Calculated properties

When neutral N at an interstitial site in TiNb₃C₃ (#160) (28-atom cell) is calculated with rev-vdW-DF2, the density of states within about 0.4 eV of the Fermi level is 0.348 states/eV per atom.

When Zr₂Ge (#140) is calculated with DFT-r2SCAN, the volume is 20.0 Å³ per atom.